Simulation summary

formula	symmetry	method	net spin moment [μB/atom]	experiment
monoclinic K3Cr2P3S12	P2_1/c, no. 14	r2SCAN+rVV10	0.0	-
tetragonal Ti4NiIr3	I4/mmm, no. 139	r²SCAN	0.0	-
tetragonal Na6CuF8	I4/mmm, no. 139	r2SCAN+U	0.1	-
trigonal MnScPaO6	P312, no. 149	r2SCAN+U	0.0	-
monoclinic Rb2Ac2PaS6	C2/m, no. 12	r2SCAN+rVV10	0.1	-
orthorhombic Rh6Cu5Sb	Cmmm, no. 65	r²SCAN	0.2	-
orthorhombic Ca2MnGa3	Cmcm, no. 63	r²SCAN	0.0	-
tetragonal FeNi6Ga	P4/mmm, no. 123	r²SCAN	0.8	-
monoclinic TlHgRu2O8	C2/m, no. 12	r²SCAN	0.0	-
triclinic C32H26CoF6N4O6	P-1, no. 2	r2SCAN+rVV10	0.0	-
orthorhombic Cu2FeSe4	Imma, no. 74	r²SCAN	0.0	-
triclinic Sc4ZrIn2	P-1, no. 2	r²SCAN	0.0	-
tetragonal V5Mo4Zn	P4/mmm, no. 123	r²SCAN	0.0	-
FeSbSe	Pmn21	r²SCAN	0.0	-
hexagonal Y2Fe17	P6_3/mmc, no. 194	r²SCAN	2.3	saturation moment per atom 1.85 μB (Th2Ni17 type, 4.2 K)
trigonal RbNaNpF6	P-31c, no. 163	r²SCAN	0.0	-
monoclinic ZnNiAs2O7	P2_1/c, no. 14	r2SCAN+U	0.0	-
monoclinic Na2CrMoO4	P2/m, no. 10	r2SCAN+U	0.0	-
triclinic BaCo(CO3)2	P-1, no. 2	r2SCAN+U	0.0	-
trigonal LiPdIrF6	P-31c, no. 163	r²SCAN	0.0	-
hexagonal Sc6FeAs2	P-62m, no. 189	r²SCAN	0.1	-
rhombohedral Mg2Al3TiS8	R-3m, no. 166	r²SCAN	0.0	-
tetragonal ZrVAg	P4/nmm, no. 129	r²SCAN	0.0	-
Gd2WO6	C2/c	r²SCAN	0.0	-
La2V2N5	P1	r²SCAN	0.0	-
monoclinic Pb3MnBr6Cl2	C2/m, no. 12	r2SCAN+U+rVV10	0.0	-
orthorhombic HfZrPtCu	Amm2, no. 38	r²SCAN	0.1	-
tetragonal Sr2RhN2	I4/mmm, no. 139	r²SCAN	0.2	-
Fe8GaGe2	Immm	r²SCAN	1.8	-
Li2Cr2PaO7	Cm	r2SCAN+U	0.4	-
monoclinic NiSeO2	C2, no. 5	r2SCAN+U+rVV10	0.0	-
rhombohedral Zr3Ru4Sb	R-3m, no. 166	r²SCAN	0.1	-